Calculated properties

## amorphous In-Zn mixed oxide with a molar In-to-Zn ratio of 5:1, In atom (bonded to 5 O; 2.74 Å from the defect) at an O vacancy holding two H (charge +2; as one H on metal and a hydroxyl; the missing O was bonded to 3 In; nearest metals In at 2.0 Å, In at 2.1 Å, In at 2.3 Å, Zn at 3.4 Å and In at 3.6 Å)
DFT-r2SCAN results
remark: not checked against measurements; a learned potential made the glass; without the cell's charged background, about 0.2 eV higher per unit of positive charge; with the core hole its sign may differ
initial-state In 1s core-level binding energy shift relative to the In average in the defect-free film: -0.10 eV
initial-state contribution to the In 1s binding energy shift, referenced to the same atom with no defect present: 0.10 eV

## W in Im-3m, periodically ordered alloy containing 1 Cd_W per 16 W lattice sites, neutral W15Cd supercell, space group Pm-3m, uniaxial tension along [100], transverse stresses relaxed
RPBE results
tensile stress (true) at 1% extension: 3.15 GPa
tensile stress (true) at 2.5% extension: 7.45 GPa
tensile stress (true) at 5% extension: 13.4 GPa
tensile stress (true) at 7.5% extension: 17.5 GPa
tensile stress (true) at 10% extension: 19.5 GPa
tensile stress (true) at 12.5% extension: 19.9 GPa

## gaseous S(OH), name: hydroxosulfur
binary-encounter-Bethe (BEB) theory on Hartree-Fock orbitals with an ωB97M-V threshold results
remark: this method missed its lab check
maximum total electron-impact ionization cross section: 5.11 Å²

## AlN, Zr(Al)–Sc(Al) center, charge 0, spin 1/2, about C1 symmetry, nucleus: N with 2 Al at 1.83 to 1.84 Å, 1 Zr at 2.04 Å and 1 Sc at 2.06 Å, 2.04 Å from the atom with the most spin
DFT-HSE06 results
a_iso(¹⁴N): -1.12 MHz
¹⁴N anisotropic hyperfine constant b (A∥ = a + 2b): 1.96 MHz
C_Q(¹⁴N): 0.91 MHz
asymmetry of the EFG tensor: 0.21
integrated spin magnetization in the atom's Voronoi volume: 0.051 electrons
integrated p spin density inside the atomic PAW sphere: 0.007 electrons

## normal Si-O bond in the near-interface region of the SiO2/4H-SiC(11-20) stack, 0.2 Å into the 4H-SiC from interface 1, total charge 0, reaction: Si-O + H2O → Si-OH + H-O
r2SCAN+rVV10 results
remark: one path at one site in one model; may include a change elsewhere in the stack; the products have a lower arrangement; not checked against measurements
final-state energy, E_FS, with the bare neutral site and H2O in the gas phase as the energy zero: 1.45 eV

## amorphous InGaZnO4 slab bearing 6.9 OH per square nanometer of surface, band of the Si-H stretch of SiH3 bonded to O (the 3rd highest in wavenumber of 3 such; one mode per cell) at the reacting site before the step O-H* + O-SiH3* → (O)2SiH2* + H2 (earlier: SiH3(NiPr2) binds at O-H and loses NiPr2 as HNiPr2), in-plane cell area of 1.2 nm²
DFT-PBEsol results
remark: not checked against measurements; one small patch, and a learned potential made the glass
infrared intensity per cell for polarization perpendicular to the surface: 0.3 km/mol

## reaction Hf(N(CH3)2)4* + H* → Hf(N(CH3)2)3* + HN(CH3)2* on Si-terminated HfSi(210) (axes b < c < a)
harmonic transition-state theory on r2SCAN+rVV10//rev-vdW-DF2 results
remark: the same calculation in rev-vdW-DF2 missed its lab check on barriers; the saddle is only one stage's, and another may be higher; DFT didn't follow the whole path
log10 of the forward rate coefficient in s⁻¹ per surface site at 200 °C, for unit coverages of the reactants: 1.5
log10 of the forward rate coefficient in s⁻¹ per surface site at 300 °C, for unit coverages of the reactants: 3.6
log10 of the forward rate coefficient in s⁻¹ per surface site at 400 °C, for unit coverages of the reactants: 5.0
log10 of the reverse rate constant in s⁻¹ at 300 °C, per site at unit coverages: -5.1

## amorphous In-Ga mixed oxide with a molar In-to-Ga ratio of 2:1, O atom (bonded to 3 In; 2.89 Å from the defect) at an O vacancy (charge +2; the missing O was bonded to 2 In and 1 Ga; nearest metals Ga at 2.1 Å, In at 2.3 Å, In at 2.4 Å, In at 3.4 Å and In at 3.6 Å)
HSE06 on r2SCAN geometries results
remark: such values missed their lab check; a learned potential made the glass
C_Q(¹⁷O): 5.99 MHz

## aqueous cleavage of the Si-C bond of SiF3-C6H5 (a cluster model of a low-k film, as made or after a plasma) by acid hydrolysis with H3O⁺, 3 additional explicit H₂O, etchant at 1 mol L⁻¹, associative reaction path
LC-ωPBE-D3(BJ)/SMD//B3LYP-D4 results
remark: this method missed its lab check; probably too high, as the hydronium must stay beside the bond
free energy of activation ΔG_act (25 °C, max. rise from reactants or any prior minimum): 146.9 kJ mol⁻¹
log10(k_Eyring/s⁻¹) per bond at 25 °C with 1 mol/L etchant: -12.9

## GaN, Mn(Ga)–B(Ga) center, ground-state structure at each charge state q
DFT-HSE06 results
remark: not checked against measurements
(+/0) CTL above the VBM: 0.89 eV
pressure derivative of the (+1/0) level position above the valence-band maximum: 9 meV/GPa
pressure coefficient of E_C − ε(+1/0): 29 meV/GPa

## gas-phase ligand metathesis Pt(acac)2 + SiH2I2 → Pt(acac)I + SiH2IOC(CH3)(CHC(CH3)(O)), acac: acetylacetonate
ωB97X-D3(BJ) results
activation entropy at 298 K and 1 bar relative to the separated reactants on the singlet surface: -164.5 J/(mol K)
zero-point energy of the singlet transition state relative to the separated reactants: -2.8 kJ mol⁻¹

## near-interface Ga_Si in an a-SiO2/a-InGaZnO4 stack, 0.3 Å from interface 2 in a-SiO2, coordinated by 4 O
TASK results
remark: one site in one model; one charge is only metastable; involves a charge at which the stack's own anions bond to each other; the same calculation in HSE06 missed its lab check
defect level (+1/0) above E_V of a-InGaZnO4: -0.90 eV

## NH2 adsorbed on Ge(110)-(1×1)-H with monolayer H termination of the top Ge atoms, non-dissociative adsorption, θ = 0.74 nm⁻²
ωB97M-V//r2SCAN+rVV10 results
remark: not checked against measurements; at best metastable, as a reacted form is lower in r2SCAN+rVV10; a bond of the surface opens
binding energy to the surface (negative if bound): -1.01 eV

## Si3N4(0001) (β phase, NH2 coverage: 6.0 nm⁻², NH coverage: 6.0 nm⁻²), one impact of a neutral 25 eV Ar atom, incident along the normal, aimed at a point 0.1 Å from the highest Si atom, on a line that passes 0.52 Å from H 0.9 Å above the top and 0.98 Å from N at the top, slab at 0 K
RPBE on r2SCAN geometries results
remark: not checked against measurements; one trajectory, not a mean
energy of the relaxed post-impact slab and all outgoing species at rest, relative to the initial slab plus the isolated projectile: 1.41 eV

## Ir(Me-amd)(CO)2* → Ir(CH3NC(CH3)NCH2)(CO)2* + H* on Ir(111) with 6.2 CN nm⁻² preadsorbed, 1.61 nm² cell, Me-amd: N,N'-dimethylacetamidinate
r2SCAN+rVV10//rev-vdW-DF2 results
remark: the same calculation in rev-vdW-DF2 missed its lab check on clean surfaces' barriers; the layer rearranges into a higher form than its reference, and a lower one may exist; the search may have missed a lower arrangement of the layer
reaction barrier measured from the adsorbed reactant: 0.92 eV
activation energy of the reverse reaction from the separately adsorbed products: 0.16 eV
saddle-point energy with respect to the gaseous reactant: -2.78 eV

## amorphous In-Ga-Zn oxide (In:Ga:Zn = 2:3:1), In atom (bonded to 6 O; 3.41 Å from the defect) at interstitial H (charge +1; as a hydroxyl; nearest metals Ga at 2.4 Å, Ga at 2.5 Å, Ga at 2.9 Å, Ga at 2.9 Å and In at 3.4 Å)
DFT-r2SCAN results
remark: not checked against measurements; a learned potential made the glass; without the cell's charged background, about 0.2 eV higher per unit of positive charge; with the core hole its sign may differ
initial-state In 1s core-level binding energy shift relative to the In average in the defect-free film: 0.22 eV
initial-state contribution to the In 1s binding energy shift, referenced to the same atom with no defect present: 0.11 eV

## SiCl4* → SiCl3* + Cl* on O-precovered, Si-terminated Mo3Si(110) (8.9 O/nm²), in-plane cell area 1.35 nm²
rev-vdW-DF2 results
remark: the layer has a lower arrangement that the search missed; the layer rearranges into a higher form than its reference, and a lower one may exist
d(Si–Cl) at the transition state for the bond being cleaved: 2.29 angstrom
absolute value of the transition-state imaginary frequency, frozen slab: 93 cm^-1
Bader charge on the adsorbate in the transition state (net): -0.24 e
change in forward activation energy on including zero-point energy: -0.03 eV

## Si in Fd-3m, Ir on Si's site at the Lomer edge dislocation, Burgers vector 1/2⟨110⟩, line along ⟨110⟩, glide plane (001), core structure: 5/7 ring, one defect per 15.4 Å of line
HSE06 on r2SCAN geometries results
remark: the same calculation in r2SCAN missed its lab check; may be much too strong, as the cell's other dislocations add to the shear; the crystal between the cell's cores is strongly sheared
segregation energy from the bulk (charge state +1) to the dislocation core (charge state -1), Fermi level at mid-gap, sign chosen so that positive means attraction: 0.82 eV
binding energy to the dislocation in charge state +1 (positive = attractive): 0.35 eV
binding energy to the dislocation in charge state 0 (positive = attractive): 0.61 eV
binding energy to the dislocation in charge state -1 (positive = attractive): 1.20 eV

## gas-phase dissociative ionization e⁻ + CoCl2(NCMe) → CoCl(NCMe) + Cl⁺ + 2 e⁻, NCMe: acetonitrile
CCSD(T)//ωB97X-D3(BJ) results
remark: not checked against measurements
E_th (thermochemical, 0 K): 16.41 eV

## surface reaction CH3CH(CH3)OH_ads → CH3CH(CH2)OH_ads + H_ads on Mo(110) with 2.9 × 10¹⁴ cm⁻² of preadsorbed (CH3)3CN, in-plane cell area 1.75 nm²
harmonic transition-state theory on RPBE//rev-vdW-DF2 results
remark: may be too fast, as any rise to the separated fragments isn't counted
log10 of the probability of reaction per impinging gas molecule at 300 °C, provided the layer does not block it: -22.5

## a free-standing (100) film of 6 cation layers cut from polar orthorhombic (Pca21) ZrO2, polar axis c, 1×2 cell, bare, doped with 1 Zn for Zr and 1 O vacancy per 51 Å² cell, dopants in the outermost cation layer
PBEsol on r2SCAN+rVV10 geometries results
remark: the same calculation in r2SCAN+rVV10 missed its lab check; the doped film is only metastable with the dopants in the middle; includes a rearrangement of a face with the dopants in the middle
energy of segregation from the centre of the film (negative if favourable): -1.611 eV per Zn

## amorphous In-Ga mixed oxide with a molar In-to-Ga ratio of 1:2, Ga atom (bonded to 4 O; 3.23 Å from the defect) at interstitial H (charge -1; as H on metal; nearest metals Ga at 1.6 Å, Ga at 2.2 Å, Ga at 2.6 Å, In at 2.8 Å and Ga at 3.1 Å)
LAK on r2SCAN geometries results
remark: such values missed their lab check; a learned potential made the glass; usually not the lowest form at this charge
C_Q (e²qQ/h) of ⁷¹Ga: 24.6 MHz

## Si2N2O in Cmc2_1, O(N)–B(Si) center, ground-state structure at each charge state q
HSEsol results
remark: the pair may not be bound; not checked against measurements
relaxation volume for q = -2, E_F at the VBM: 1.8 Å3
ΔV_rel (q = -2, E_F = E_C): -17.1 Å3
sensitivity of the defect formation energy to biaxial tensile strain in the (001) plane, charge state -2, electron chemical potential at the VBM: -160 meV/%
∂E_form/∂ε for [100] uniaxial loading with free lateral relaxation, tensile strain positive, charge -2, Fermi energy at the VBM: -55 meV/%

## Ta2AlC in P6_3/mmc, Cl(i) center, lowest-energy site, Cl coordinated by 2 Ta and 3 Al
DFT-r2SCAN results
lowest of the three local vibrational mode energies of Cl (host atoms fixed): 28 meV
ħω_2 of Cl in the frozen host (ω_1 ≤ ω_2 ≤ ω_3): 28 meV
ħω_max of the three Cl modes (fixed host): 56 meV